Simulation summary

O_i in a-In-Ga-Zn-O (In:Ga:Zn = 3:1:1), site that forms a peroxide in charge state 0, with one O bonded to Ga at 2.08 Å and In at 2.11 Å and the other to In at 2.18, 2.24 and 2.43 Å by HISS (remark: a learned potential made the glass; not checked against measurements, and a related check on crystals missed; a single hole may be bound too weakly; one site in one model; a lower form of another sort isn't counted) => transition level below conduction band (0/-1) 1.31 eV, transition level below conduction band (-1/-2) 1.61 eV, transition level above valence band (0/-1) 1.93 eV, transition level above valence band (-1/-2) 1.62 eV
gaseous Rh(acac)(chd), acac: acetylacetonato, chd: 1,3-cyclohexadiene by ωB97M-V//PBE0-D3(BJ) => ground-state spin multiplicity 1
the reaction HCOOH* → CHOH* + O* on Mo(110) precovered with 10.7 O per nm², 1.12 nm² cell by optB88-vdW//rev-vdW-DF2 (remark: the same calculation in rev-vdW-DF2 missed its lab check on clean surfaces' barriers; the layer rearranges into a lower form than its reference; the layer has a lower arrangement that the search missed; the barrier may be far too high, as the path may not begin at the reactant's lowest pose; counts from the reactant's rearranged layer; the top may be too high, as its layer is in a higher form than the reactant's) => activation barrier from the adsorbed reactant 1.15 eV
a-In-Zn-O (cation ratio In:Zn = 1:3), Zn atom (bonded to 4 O; 2.92 Å from the defect) at an O vacancy (charge +2; the missing O was bonded to 3 In and 1 Zn; nearest metals In at 2.0 Å, In at 2.2 Å, In at 2.6 Å, Zn at 2.8 Å and Zn at 2.9 Å) by r2SCAN (remark: such values missed their lab check; a learned potential made the glass; includes a lasting rearrangement of the glass; the sign means little, as η is near 1) => quadrupole coupling C_Q of ⁶⁷Zn 16.7 MHz, field-gradient asymmetry η 0.95
the aqueous cleavage of the Ge-O bond of GeH3-OH by H3PO4, 3 further explicit waters, etchant at 1 mol/L, associative path by PBE0-D3(BJ)/SMD//B3LYP-D4 (remark: this method missed its lab check; the change with temperature is unreliable) => log10 of the Eyring rate per bond in s⁻¹ (80 °C, 1 mol/L of etchant) 4.0, log10 of the Eyring rate per bond in s⁻¹ (160 °C, 1 mol/L of etchant) 4.0
the reaction Rh(cod)(Cp)* → Rh(Cp)* + cod* on Rh(211), cod: 1,5-cyclooctadiene by harmonic transition-state theory on RPBE//rev-vdW-DF2 (remark: DFT didn't follow the whole path) => log10 of the backward rate constant in s⁻¹ (300 °C, per site at unit coverages) -8.2, log10 of the reaction probability per collision from the gas (300 °C) -8.3
Hf0.5Zr0.5O2 in the monoclinic P21/c phase with cation-site fractions of 12.5% Al and 6.25% Si and a compensating O-site vacancy fraction of 3.12%, stress-free, Hf13Zr13Al4Si2O62 SQS supercell, one configuration by PBEsol => mean static permittivity (at fixed strain) 18.1, lowest principal static permittivity (at fixed strain) 16.1, middle principal static permittivity (at fixed strain) 19.0, highest principal static permittivity (at fixed strain) 19.3
(100) surface of HfF4, reaction Hf* + 4 F* + CH3OH(g) → Hf vacancy + HfF3(OCH3)(g) + HF(g) at a top Hf atom (originally bonded to 6 F), 1.52 nm² surface cell by rev-vdW-DF2//r²SCAN+rVV10 (remark: r2SCAN+rVV10 missed its lab check on which materials etch) => overall reaction energy per atom removed 3.03 eV
pristine (-111) facet of monoclinic-phase HfO2, ordered monolayer of the thiol C6HF5S (R-SH → RS* + H*, R = pentafluorophenyl, H* on a surface anion) by r²SCAN+rVV10 on rev-vdW-DF2 geometries (remark: not checked against measurements; a small difference, which magnifies errors) => reaction energy per added molecule (on going from 2.29 to 3.44 per nm², negative if favourable) -0.9 eV
fourth transition state in the aqueous cleavage of the Si-N bond of Si(NH2)(OH)2-NH2 (a cluster model of silicon nitride) by water, 3 further explicit waters, in pure water, associative path; at this point: Si-N breaks by ωB97M-V/SMD//B3LYP-D4 => Si-N Wiberg bond order (bond to the leaving group) 0.19, intrinsic atomic orbital charge on the central Si 1.85 e, intrinsic atomic orbital charge on the leaving N -0.82 e
gas-phase dissociative ionization e⁻ + CoCl(tmeda) → CoCl + tmeda⁺ + 2 e⁻, tmeda: tetramethylethylenediamine by B2GP-PLYP-D3(BJ)//ωB97X-D3(BJ) (remark: not checked against measurements; the double hybrid and the other functionals disagree; spin-contaminated; an electronic state is unsure) => thermochemical threshold energy at 0 K 9.96 eV
the gas-phase dissociation Sn(NEtMe) → Sn + NEtMe by B2GP-PLYP-D3(BJ)//ωB97X-D3(BJ) (remark: not checked against measurements; an atom's spin-orbit lowering may be too small) => bond dissociation energy at 0 K 2.58 eV
a shorted capacitor of polar (Pca21) HfO2 (001) between W(110) electrodes, 6 cation planes thick, bcc W strained to fit the film, abrupt single-domain model, polarization counted from cubic fluorite by r²SCAN+rVV10 (remark: the same calculation in HSE06 missed its lab check; the film is so thin that its interfaces distort its middle) => electron barrier (interface that the polarization points away from) 1.91 eV, electron barrier (interface that the polarization points toward) 2.17 eV, hole barrier (interface that the polarization points away from) 3.11 eV, hole barrier (interface that the polarization points toward) 2.85 eV
t-ZrO2 (space group P42/nmc) with uncompensated vacancies on 3.12% of the O sublattice, Zr32O62 periodic cell, no epitaxial constraint, relaxed lattice by r²SCAN+rVV10 (remark: this method missed its lab check) => energy relative to the polar Pca21 phase 18.7 meV per formula unit
wurtzite AlN alloyed with Zn and Si at 4.17% and 4.17% of the cation sites, respectively, fully relaxed, one Al44Zn2Si2N48 SQS, uniform switching through the layered hexagonal (P6_3/mmc) structure by HSE06 on r²SCAN+rVV10 geometries => calculated band gap (at the transition state) 4.49 eV
the gas-phase reaction Sb(SMe)3 → Sb(SMe)2 + SMe by CCSD(T)//PBE0-D3(BJ) (remark: not checked against measurements) => bond dissociation enthalpy at 298 K 236.7 kJ/mol
bare Co(0001) surface, ordered monolayer of the phosphonic acid C8H19O3P (R-PO(OH)2 → RPO3* + H2, R = octyl), 3.81 molecules/nm², 1 per cell by rev-vdW-DF2 (remark: not checked against measurements; uncertain by about 0.2 μB) => change in the ferromagnetic slab's spin moment on coating 0.2 μB per molecule
an N vacancy near the interface of SiO2 on GaN(1-100), 4.4 Å into the GaN from interface 2, at a site bonded to 4 Ga by HSE06 (remark: one site in one model; this method missed its lab check) => mass-weighted displacement ΔQ between the charge states (+3/+1) 7.9 amu^½ Å
bare bixbyite In2O3(111), reaction InCl3(PMe3)* + PMe3(g) → InCl3(PMe3)2* at a top In atom (originally bonded to 5 O), 1.78 nm² cell by HSE06-D3(BJ)//r²SCAN+rVV10 (remark: not checked against measurements; a state may be metastable) => reaction energy of the ligand's uptake -1.18 eV
vacancy-compensated Ca-doped HfO2 in the antipolar Pbca structure, 3.12% Ca on cation sites, 1.56% V_O on O sites, in-plane cell vectors of the polar phase's (111) plane scaled by -2% biaxial strain, own orientation of lowest energy, one special quasi-random Hf31CaO63 cell by r²SCAN+rVV10 (remark: not checked against measurements) => energy relative to the polar Pca21 film -25.2 meV per formula unit
amorphous SiO2 with one OH group to six Si (modelled as Si36O75H6), reaction Si-O + HCl → Si-Cl + H-O of one molecule with one Si-O bond, mean over 3 typical bonds by r²SCAN on r²SCAN+rVV10 geometries (remark: the same calculation in r2SCAN+rVV10 missed its lab check on reaction energies; the glass is a bond-switching model; at some sites the attacked bond doesn't fully break; at some sites it includes a lasting rearrangement of the glass) => reaction energy (from the free gas and the empty glass, negative if favourable) 0.99 eV
CoSi2/Cl/CoSi2 stack (fluorite (111) leads, both Si-terminated, 11.4 Cl atoms/nm²), written from bottom to top, close-packed rows parallel, upper lead a twin of the lower by r2SCAN (remark: an idealized interface) => net Bader charge per area of the Cl -8.1 e/nm²
CCHCHCC* → CHCHC* + C2* on Al/Sc-terminated Al3Sc(111) by optB88-vdW//rev-vdW-DF2 (remark: not checked against measurements; the surface itself rearranges) => reaction energy (each species adsorbed separately) -0.18 eV
amorphous InGaZnO4 of low density (4.75 g/cm³), In atom (with a share of the trapped electrons; neighbours O at 2.03, 2.11 and 2.18 Å; nearest metal In at 2.72 Å; 3.72 Å from the defect) at interstitial H (charge -1; as a hydroxyl; nearest metals Zn at 2.6 Å, Zn at 2.6 Å, In at 2.7 Å, Ga at 2.8 Å and Ga at 3.1 Å) by HSE06 ΔSCF on r²SCAN geometries (remark: not checked against measurements; a learned potential made the glass; metals trap two of the electrons, and in HSE06 such forms are almost never as stable as charge +1; without the cell's charged background, about 0.2 eV higher per unit of positive charge) => core-level In 3d binding-energy shift (relative to its element's mean in the defect-free film) -0.25 eV
β-silicon nitride (#176), boron dopant on a silicon site paired with an interstitial hydrogen atom, total spin moment of 0 μB in the 0 charge state and 1 μB in the -1 charge state, with a metastable structure in the -1 charge state by DD-r²SCAN (remark: it has rearranged away from the named sites; one charge is never the lowest (negative U); such values missed their lab check) => vertical photoionization energy (electron release from charge -1) 2.87 eV, vertical emission energy if radiative (hole capture at charge -1) 4.08 eV, vertical photoionization energy (hole release from charge 0) 6.94 eV
gas-phase DEA reaction MoHF2 + e⁻ → MoF2⁻ + H by B2GP-PLYP-D3(BJ)//ωB97X-D3(BJ) (remark: not checked against measurements; a ground state's spin is unsure) => thermochemical threshold energy at 0 K 1.25 eV
orthorhombic HfSi2 (hafnium disilicide) (#63), 0.2 at% Hf above stoichiometry by PBEsol + transition-state theory with r²SCAN vibrations (remark: the same calculation in r2SCAN missed its lab check on diffusion in compounds; a lower path may exist) => Arrhenius activation energy at 300 °C of the net-transport (not tracer) diffusivity of Si (along a) 1.30 eV, log10 of the net-transport (not tracer) diffusivity of Si in cm²/s at 100 °C (along a) -20.9, log10 of the net-transport (not tracer) diffusivity of Si in cm²/s at 300 °C (along a) -14.8, log10 of the net-transport (not tracer) diffusivity of Si in cm²/s at 400 °C (along a) -13.1
cubic SrTiO3 (Pm-3m), Sn on Sr's site by r²SCAN with HSE06 band edges (remark: the host's gap is unsure) => transition level above valence band (+2/0) 2.07 eV, transition level below conduction band (+2/0) 1.26 eV
monolayer HfS2 on a polar monolayer of α-In2Se3-type Ga2S3, 1×1 on 1×1 cells, the polar layer strained to fit, the polar layer's dipole towards HfS2, which lies on its fourfold side by optB86b-vdW (remark: not checked against measurements) => calculated band gap 0.23 eV
Si(100)-(2×1):H with one H bonded to each Si of every dimer, band of the Si-H stretch of SiH bonded to three Si (one mode per cell) at the reacting site before the step Si-H* + AlMe3 → Si-AlMe2* + CH4, cell area 1.2 nm² by r²SCAN+rVV10 (remark: not checked against measurements; this method's intensities are noisy on Si and Ge, and weak ones by twofold or more) => infrared intensity (per cell, field normal to the surface) 17 km/mol
the gas-phase dissociative ionization e⁻ + HfCl2Br → HfCl2⁺ + Br + 2 e⁻ by r²SCAN-D4//ωB97X-D3(BJ) (remark: not checked against measurements) => thermochemical threshold energy at 0 K 12.10 eV
gas-phase bond fission of ZrCl3(OCH2CF3) yielding ZrCl2(OCH2CF3) + Cl by B2GP-PLYP-D3(BJ)//ωB97X-D3(BJ) (remark: not checked against measurements) => bond dissociation energy at 0 K 5.01 eV